DFT results

* Ga vacancy with added H near the interface of Si3N4 on the polar faces of Al0.25Ga0.75N, 3.2 Å into the Al0.25Ga0.75N from interface 1, the metal face, (0001), of Al0.25Ga0.75N against Si3N4: TASK (remark: one site in one model; one charge is only metastable; the defect moves or rebonds away from this site; includes a wider rearrangement of the stack; a broken-symmetry spin state; the same calculation in HSE06 missed its lab check) thermodynamic charge transition level ε(+4/+1) referenced to the Al0.25Ga0.75N valence band maximum -0.09 eV, thermodynamic charge transition level ε(+2/+1) referenced to the Al0.25Ga0.75N valence band maximum -0.60 eV
* Ga_Al centre near the interface of Al2O3-capped Al0.25Ga0.75N(0001), 4.8 Å into the amorphous Al2O3 from interface 1, the Ga face, (0001), of Al0.25Ga0.75N against Al2O3, at a site bonded to 4 O: TASK (remark: one site in one model; the same calculation in HSE06 missed its lab check) thermodynamic charge transition level ε(0/-2) referenced to the Al0.25Ga0.75N valence band maximum 3.50 eV
* nitrogen dangling bond with two Al neighbours and one Ga neighbour plus an added F atom, near the interface of SiO2 grown on the polar faces of Al0.25Ga0.75N, 1.0 Å into the Al0.25Ga0.75N from interface 2, the N face, (000-1), of Al0.25Ga0.75N against SiO2: TASK (remark: one site in one model; a lower structure may be missing; the passivant doesn't stay bonded at the defect; the defect moves or rebonds away from this site; the same calculation in HSE06 missed its lab check) thermodynamic charge transition level ε(0/-1) referenced to the Al0.25Ga0.75N valence band maximum 1.25 eV, thermodynamic charge transition level ε(-1/-2) referenced to the Al0.25Ga0.75N valence band maximum 1.84 eV